PBE0-D3(BJ)/SMD//B3LYP-D4 predicts that the aqueous cleavage of the Ti-O bond of Ti(OSiH$_{3}$)$_{2}$(OH)-OSiH$_{3}$ (a cluster model of a silicate of Ti) by water (pure-water hydrolysis, 3 explicit water molecules added) (remark: this method missed its lab check; the change with temperature is unreliable; the metal has fewer neighbors than in many solids, so may react far more easily than its film; the metal may hold too few waters; ωB97M-V's barriers on metals are below measured ones; forms with a further bridge, which can be much lower, were left out) has a log10 of the per-bond transition state theory rate in s⁻¹ at 80 °C in pure H2O of 3.6 and a log10 of the per-bond transition state theory rate in s⁻¹ at 160 °C in pure H2O of 3.5.
PBE0-D3(BJ)/SMD//B3LYP-D4 predicts that H$_{3}$PO$_{4}$-assisted hydrolysis of the Si–N bond in the silicon nitride cluster model Si(NHSiH$_{3}$)$_{2}$(NH$_{2}$)-NHSiH$_{3}$ in aqueous solution (microsolvated by 3 extra waters, 1 mol/L etchant, associative route) (remark: this method missed its lab check; the change with temperature is unreliable; another of the molecules may react from a side branch more easily; ωB97M-V's Si-N barriers are far below those from measured etch rates) has a log10 of the Eyring rate constant per bond (s⁻¹) at 80 °C and 1 M etchant of 6.3.
LC-ωPBE-D3(BJ)/SMD//B3LYP-D4 predicts that the aqueous cleavage of the Si-Si bond of SiF3-SiH2SiH3 (a cluster model of silicon) by OH⁻ (3 further explicit waters, etchant at 1 mol/L, associative path) (remark: this method missed its lab check; the change with temperature is unreliable) has a log10 of the Eyring rate constant per bond (s⁻¹) at 80 °C and 1 M etchant of 0.8.
ωB97M-V/C-PCM//B3LYP-D4 predicts that the aqueous cleavage of the Si-O bond of Si(OH)3-OSi(OH)3 (a cluster model of SiO2) by H3PO4 (1 further explicit water, etchant at 1 mol/L, associative path) (remark: this method missed its lab check; the change with temperature is unreliable) has a log10 of the Eyring rate constant per bond (s⁻¹) at 80 °C and 1 M etchant of 0.7 and a log10 of the Eyring rate constant per bond (s⁻¹) at 160 °C and 1 M etchant of 0.9.